[rVV10] WSSe (Pm), sheet, 1 layer: mean electron effective mass = 0.39 electron masses
[rev-vdW-DF2] Sc2S3 (P-3m1): mean electron effective mass = 0.65 electron masses